compound; space group; case; method; result
YSi2; P6/mmm; -; hybrid DFT (HSE06); "density of states within about 0.2 eV of the Fermi level 0.580 states/eV per atom; mean Fermi velocity 6.765 10⁵ m/s"
trigonal TaWSi2C4; P3m1; -; DFT (PBEsol); "density of states within about 0.2 eV of the Fermi level 0.408 states/eV per atom; shear modulus (Hill average) 89.32 GPa; Young's modulus (Hill average) 236.6 GPa; elastic constant C11 373.4 GPa; elastic constant C12 125.6 GPa; elastic constant C13 145.5 GPa"
CaMgAuAl; Cmc21; -; rev-vdW-DF2; density of states within about 0.2 eV of the Fermi level 0.440 states/eV per atom
cubic Hf2PdAg; Fm-3m; -; BEEF-vdW; "density of states within about 0.2 eV of the Fermi level 1.178 states/eV per atom; mean Fermi velocity 3.545 10⁵ m/s"
Mg2Ta2Ti; I4/mmm; -; optB88-vdW; density of states within about 0.2 eV of the Fermi level 0.957 states/eV per atom
tetragonal MoCr8; I4/mmm; -; vdW-DF3-opt2; density of states within about 0.2 eV of the Fermi level 0.690 states/eV per atom
orthorhombic CoCu2Al; Pmmm; -; OFR2; "density of states within about 0.2 eV of the Fermi level 0.531 states/eV per atom; mean Fermi velocity 3.296 10⁵ m/s"
CaRu2GeAs; I4mm; -0.5% biaxial strain in the (100) plane; DFT (PBEsol); "density of states within about 0.2 eV of the Fermi level 0.542 states/eV per atom; energy relative to the unstrained cell 0.574 meV/atom; mean in-plane stress, positive in tension -1.074 GPa"
Ta3Sn; Pm-3n; -3.6% biaxial strain in the (001) plane, other dimensions held; r2SCAN+SOC; "density of states within about 0.2 eV of the Fermi level 0.983 states/eV per atom; energy relative to the unstrained cell 71.45 meV/atom; mean in-plane stress, positive in tension -19.06 GPa"
Fe2NiPd; Cmmm; -; PBEsol+SOC; "density of states within about 0.2 eV of the Fermi level 0.619 states/eV per atom; largest spin moment on one atom 2.713 μB; largest orbital moment on one atom, in size 0.060 μB"
cubic Sc3ZnO; Pm-3m; -; DFT (r2SCAN); "density of states within about 0.2 eV of the Fermi level 0.423 states/eV per atom; Drude plasma energy (mean over directions) 3.024 eV; resistivity times mean free path, ρλ (mean over directions) 19.75 10⁻¹⁶ Ω m²"
2H-NbS2; P63/mmc; -1.2% biaxial strain in the (0001) plane; r2SCAN+rVV10; "density of states within about 0.2 eV of the Fermi level 0.848 states/eV per atom; energy relative to the unstrained cell 4.434 meV/atom; mean in-plane stress, positive in tension -3.150 GPa"
hexagonal Nb4C2SnS; P-6m2; -; HSE12+SOC; density of states within about 0.2 eV of the Fermi level 0.277 states/eV per atom
Rh; -; -; DFT (LDA); "density of states within about 0.2 eV of the Fermi level 1.229 states/eV per atom; mean Fermi velocity 6.384 10⁵ m/s"
rhombohedral Ta2C; R-3m; on the lattice of Hf2C; AM05; "density of states within about 0.2 eV of the Fermi level 0.648 states/eV per atom; mean Fermi velocity 2.906 10⁵ m/s"
tetragonal HfPdIn2; P4/mmm; -; vdW-DF3-opt1; "density of states within about 0.2 eV of the Fermi level 0.380 states/eV per atom; mean Fermi velocity 6.216 10⁵ m/s"
triclinic CuNb2S5O; P1; +4.5% uniaxial strain along [010], other dimensions held; DFT (PBEsol); "density of states within about 0.2 eV of the Fermi level 0.290 states/eV per atom; energy relative to the unstrained cell 10.70 meV/atom; uniaxial stress, positive in tension 3.667 GPa"
hexagonal SrMgAl4; P6/mmm; +2% uniaxial strain along [11-20]; SCAN; density of states within about 0.2 eV of the Fermi level 0.436 states/eV per atom
MoB-type WB; -; -; DFT (PBEsol); density of states within about 0.2 eV of the Fermi level 0.296 states/eV per atom
tetragonal Mo2Al; I4/mmm; -; DFT (r2SCAN); "density of states within about 0.2 eV of the Fermi level 0.770 states/eV per atom; mean Fermi velocity 3.565 10⁵ m/s; Drude plasma energy (mean over directions) 4.901 eV; Drude plasma energy (in the basal plane) 4.632 eV; Drude plasma energy (along c) 5.398 eV; resistivity times mean free path, ρλ (mean over directions) 9.259 10⁻¹⁶ Ω m²"
trigonal Ta2ZrMoP4; P3m1; -; DFT (r2SCAN); density of states within about 0.2 eV of the Fermi level 0.278 states/eV per atom
NiGe; Pmmn; -; DFT (r2SCAN); "density of states within about 0.2 eV of the Fermi level 0.301 states/eV per atom; mean Fermi velocity 5.014 10⁵ m/s; Drude plasma energy (mean over directions) 4.579 eV; resistivity times mean free path, ρλ (mean over directions) 14.65 10⁻¹⁶ Ω m²"
tetragonal Fe2CuAl3; P4/mmm; -0.75% uniaxial strain along [110]; DFT (PBEsol); "density of states within about 0.2 eV of the Fermi level 0.801 states/eV per atom; spin polarisation near the Fermi level -24.60 %; largest spin moment on one atom 0.186 μB; energy relative to the unstrained cell 0.612 meV/atom; uniaxial stress, positive in tension -2.063 GPa"
tetragonal Sc3CdGa2; P4/mmm; -; DFT (PBEsol); "density of states within about 0.2 eV of the Fermi level 0.609 states/eV per atom; shear modulus (Hill average) 37.63 GPa; Young's modulus (Hill average) 97.88 GPa; elastic constant C11 103.1 GPa; elastic constant C12 66.81 GPa; elastic constant C13 75.08 GPa"